Calculated properties

[DFT-r2SCAN] InGaZnO₄ (amorphous, quench rate = 3 K/ps), Ga atom (bonded to 4 O; 3.71 Å from the defect) at an O vacancy with one H 2.1 Å away (charge -1; as H on metal; the missing O was bonded to 2 In, 1 Ga and 1 Zn; the metals nearest to the vacant site are In at 1.3 Å, In at 2.1 Å, Ga at 2.3 Å, Zn at 2.7 Å and Ga at 3.4 Å) (remark: such values missed their lab check; a learned potential made the glass; metals trap two of the electrons, and in HSE06 such forms are almost never as stable as charge +1): quadrupole coupling C_Q of ⁷¹Ga = 23.3 MHz, field-gradient asymmetry η = 0.03
[r²SCAN with semicore states] a-InGaZnO (In:Ga:Zn = 2:3:1), Ga atom (bonded to 4 O at 1.84 to 1.90 Å), undefected host, quenched structure no. 4 (remark: such values missed their lab check; a learned potential made the glass): quadrupole coupling C_Q of ⁷¹Ga = 14.0 MHz
[r²SCAN with semicore states] amorphous In-Ga-Zn oxide (In:Ga:Zn = 3:2:1), Ga atom (bonded to 5 O at 1.89 to 2.07 Å), defect-free, quenched sample 3 (remark: such values missed their lab check; a learned potential made the glass): quadrupole coupling C_Q of ⁷¹Ga = 10.2 MHz
[DFT-r2SCAN] amorphous In-Ga-Zn oxide (In:Ga:Zn = 2:1:2), Ga atom (bonded to 4 O; 3.57 Å from the defect) (the higher in coupling of 2 such) at an O vacancy (charge 0; the missing O was bonded to 2 In and 1 Zn; nearest metals In at 1.7 Å, In at 1.9 Å, Zn at 2.0 Å, Zn at 2.9 Å and Ga at 3.6 Å) (remark: such values missed their lab check; a learned potential made the glass): quadrupole coupling C_Q of ⁷¹Ga = 20.6 MHz, field-gradient asymmetry η = 0.52